Computed values

When BiB3O6 (C2) is measured, the refractive index is 1.757 (single crystal, at 1064 nm, least principal value, 298 K). HSE06, of the electrons alone, at long wavelengths gives δ-BiB3O6 a refractive index of 1.994 and a birefringence of 0.051.
r2SCAN, from the optical spectrum predicts that Mg2CuAl3 [P6_3/mmc, hexagonal] has a plasma energy of the free electrons of 5.83 eV.
PBE, from the optical spectrum predicts that epsilon1-Cu3Ge [Pmmn] (wavelength: 633, thickness: 10) has a plasma energy of the free electrons of 6.70 eV.
When PbI2 (2H, P-3m1) is measured, the electronic permittivity is 5.9 (along c). r2SCAN gives PbI2 [P4_2/nmc, tetragonal] an electronic permittivity of 6.33.